isolated Ag atom on free-standing monolayer 1H-MoS2 stretched biaxially by 2%, with two closest-spaced S vacancies on opposite faces / HSE06+rVV10 on r²SCAN+rVV10 geometries (remark: the same calculation in r2SCAN+rVV10 missed its lab check) / binding energy (at its deepest site, against the free atom, positive if bound): 2.86 eV / energy relative to the free atom (at the transition state for passing through): -0.34 eV / energy relative to an adatom on the pristine sheet (at its deepest site): -2.00 eV / energy relative to an adatom on the pristine sheet (at the transition state for passing through): 0.52 eV
tetraboron carbide (B4C) (space group Cm, #8), Si in an interstitial position, atoms exchanged with reservoirs of the pure elements / hybrid DFT (HSE06) (remark: a lower state may be missing; the guest may have taken a host atom's site; not checked against measurements) / formation energy with Fermi level in mid gap: 6.05 eV / most stable charge with Fermi level in mid gap: 0.00 e / formation energy with Fermi level at valence band top (charge 0): 6.05 eV / formation energy with Fermi level at valence band top (charge -2): 10.89 eV
nonpolar o-phase (Pbcn) ZrO2 (110) film with 2 layers of metal ions and vacuum on both sides, 5.0 x 5.6 x 5.2 Å reference cell for hkl, uncovered surfaces, symmetry kept fixed / LDA on r²SCAN+rVV10 geometries (remark: not checked against measurements) / energy of the crystal that it was cut from relative to the bulk monoclinic (P21/c) phase: 198.1 meV per cation
three-coordinated Si dangling-bond site (all three neighbours O) near the interface of SiO2 on a Si(001) substrate, interface model 2, 2.6 Å into the amorphous SiO2 from interface 1, total charge 0, reaction: Si• + H2 → Si-H + H / LC-ωPBE (remark: one path at one site in one model; the reactants have a lower arrangement; the products have a lower arrangement; the same calculation in HSE06 missed its lab check) / reaction energy (final less initial state): 0.11 eV
bixbyite In2O3 (space group Ia-3), N on O's site, charge +3, 2 unpaired electrons, N relaxed off the site / hybrid DFT (HSE06) (remark: rough, as an atom is too loosely held to be harmonic) / stretching force constant between N and O (the nearest O among the neighbors of N and of its starting site): 59.7 eV/Å² / stretching force constant between N and In (the nearest In among the neighbors of N and of its starting site): 3.7 eV/Å² / stretching force constant between N and In (the 2nd nearest In among the neighbors of N and of its starting site): 0.7 eV/Å² / stretching force constant between N and In (the 3rd nearest In among the neighbors of N and of its starting site): 0.6 eV/Å² / stretching force constant between N and In (the 4th nearest In among the neighbors of N and of its starting site): 0.2 eV/Å²
(2×2)-O_fcc/Ir(111) at θ_O = 0.25, C atom (bonded to 3 H and C) of intact adsorbed Pt(MeCp)Me3, areal coverage of 0.98 per square nanometer / RPBE ΔSCF on r²SCAN+rVV10 geometries (remark: its lab check passed, but had no case like this) / core-level C 1s binding energy (from the Fermi level, calibrated to one measured line): 285.16 eV
Ca3Hf2O7 (calcium hafnium oxide) (space group Cmc21, #36) / r²SCAN+rVV10 with PBEsol's Born charges and ε∞ (remark: not checked against measurements) / static dielectric constant (at 0 K): 20.0
bare (110) face of RuAl, surface Ru atom (bonded to 6 Al and 4 Ru, and to C and Ga of the adsorbate; 0.2 Å above the adsorbate-free surface's top heavy atom) beside intact adsorbed GaEt3, areal coverage of 1.00 per square nanometer / PBEsol ΔSCF on r²SCAN+rVV10 geometries (remark: its lab check passed, but had no case like this; partly dissociated, with a bond stretched by over 18%; its calibration, in a metal, may not carry over; at best metastable, as a reacted form is lower) / core-level Ru 3d5/2 binding energy (from the Fermi level, calibrated to one measured line): 278.92 eV